DFT results

| compound | case | functional | remark | core-level Si 2p binding-energy shift (relative to the mean line inside the Si without the defect) [eV] |
|---|---|---|---|---|
| SiO2/Si(001) | Si atom (bonded to 1 O at 1.64 Å and 3 Si at 2.40 to 2.58 Å; 1.3 Å from the defect's centre; 0.6 Å into the Si from the interface) at an O vacancy (charge 0; 0.3 Å into the Si from the interface) in a stack | HSE06 ΔSCF | atoms' shifts narrowly missed their lab check; one small model of the interface; the frozen core made Si's shifts 12% too large in test molecules | 1.18 |